Calculated properties

Compound, System, Functional, Remark, Result
"MFM capacitor at V = 0 (film: Pca21 HfO2 (001), both electrodes: TiN (111) with Ti termination)", "8 cation planes thick, rock-salt TiN strained to fit the film, abrupt single-domain model, polarization counted from cubic fluorite, with 1/2 O removed and 1/2 F added for each outermost cation at its top interface, polarized away from the top interface", spin-polarized r2SCAN+rVV10 on geometries relaxed without spin, not checked against measurements; includes any change in the interface's reconstruction, "energy change from the stoichiometric interface (relative to O2 and F2 at 0 K, uncorrected) 0.92 eV per O replaced"
a shorted capacitor of polar (Pca21) Hf0.5Zr0.5O2 (001) between RuAl(110) electrodes, "8 cation planes thick, ordered alloy, CsCl-type RuAl strained to fit the film, abrupt single-domain model, polarization counted from cubic fluorite, with 1/2 O removed and 1/2 N added for each outermost cation at its top interface, polarized toward the top interface", r2SCAN+rVV10, not checked against measurements; includes any change in the interface's reconstruction, "energy change from the stoichiometric interface (relative to O2 and N2 at 0 K, uncorrected) 2.48 eV per O replaced"
short-circuited W(110)/ZrO2(001)/W(110) capacitor with a polar Pca2_1 film, "8 cation planes thick, bcc W strained to fit the film, abrupt single-domain model, polarization counted from cubic fluorite, with 1/2 O removed and 1/2 F added for each outermost cation at its top interface, polarized away from the top interface", PBEsol on r2SCAN+rVV10 geometries, not checked against measurements; includes any change in the interface's reconstruction, "energy change from the stoichiometric interface (relative to O2 and F2 at 0 K, uncorrected) 0.47 eV per O replaced"